Simulation summary

Sr<sub>2</sub>Lu<sub>2</sub>Cu<sub>2</sub>SeS<sub>5</sub> (No. 8) by r2SCAN meta-GGA => cell volume per atom 21.4 Å³/atom
NbPd2Pt (I4/mmm) by r2SCAN meta-GGA => cell volume per atom 15.4 Å³/atom
HfSnS2Te2 (P3m1), +3% uniaxial strain along [11-20] by rVV10 => cell volume per atom 28.3 Å³/atom
O3-NaCoO2 (R-3m), +2% biaxial strain in the (0001) plane by DFT (PBEsol) => cell volume per atom 9.6 Å³/atom